| Formula | Symmetry | Method | D(E) averaged from about 0.2 eV below to about 0.2 eV above EF [states/eV per atom] |
|---|---|---|---|
| MoWC | Pmn21, No. 31 | PW91 | 0.538 |